First-principles data

Q: What does r2SCAN ΔSCF on r2SCAN+rVV10 geometries give for a surface Mo atom (bonded to O and 10 Mo, and to Cl of the adsorbate; 1.1 Å below the adsorbate-free surface's top heavy atom; one of 4 alike) beside reacted WCl5 (split into Cl4W (on Mo and O) and Cl (on Mo)) on Mo(110)-(2×1)-O (θ = 1/2, 3-fold hollow sites) (coverage = 0.89/nm2) (remark: its lab check passed, but had no case like this; other products may be lower)?
A: The Mo 3d5/2 core-level binding energy (CLBE, Fermi-level reference, aligned to one measured peak) is 228.09 eV, the molybdenum 3d5/2 core-electron binding energy shift (ΔCEBE) from the same level in the substrate is 0.20 eV, the initial-state contribution to the Mo 3d5/2 core-level shift relative to the substrate peak is 0.35 eV and the Mo 3d5/2 core-level shift from the substrate line (final-state part only) is -0.15 eV.